First-principles data

formula & symmetry & method & result \\
\hline
cobalt copper germanide (Co$_{2}$CuGe$_{2}$) & Pmma & DFT (r2SCAN) & resistivity times mean free path along worst axis 28.1 ×10⁻¹⁶ Ω m²; spin polarisation of current 5 % \\
potassium zinc tin fluoride (K$_{2}$ZnSnF$_{6}$) & R$\bar{3}$ & DFT (r2SCAN) & electrons per atom (filled shells, Sn 5p) 0.7; band centre from the valence band top (filled shells, Sn 5p) -5.09 eV; electrons per atom (filled shells, F 2p) 5.7; band centre from the valence band top (filled shells, F 2p) -4.27 eV \\
Rb2YAcS4 & P2/m & r2SCAN+rVV10 & mean electron mass 0.62 m_e \\
Mn$_{2}$FeNi intermetallic & I$\bar{4}$m2 & DFT (r2SCAN) & magnetisation 0.67 T; spin polarisation at Fermi level -38 % \\
CaSc$_{5}$ intermetallic & Cm & DFT (r2SCAN) & energy of formation 0.1 eV/atom \\
SrCa3F8 & Pm-3m & DFT (r2SCAN) & bulk over shear modulus 2.08; longitudinal sound speed 6.29 km/s; transverse sound speed 3.40 km/s; mean sound speed 3.79 km/s; Debye temperature 468 K; minimum lattice thermal conductivity 1.2 W/(m K) \\
yttrium vanadium boride (Y$_{2}$VB$_{6}$) & P6/mmm & DFT (r2SCAN) & colour CIELAB (L*) 73; colour CIELAB (a*) 2; colour CIELAB (b*) 7; colour CIELAB (C*) 7 \\
AlTeBr & P2$_{1}$/c & hybrid DFT (HSE06) & calculated least direct gap 3.62 eV; calculated band gap with spin-orbit coupling 3.45 eV; calculated least direct gap with spin-orbit coupling 3.45 eV \\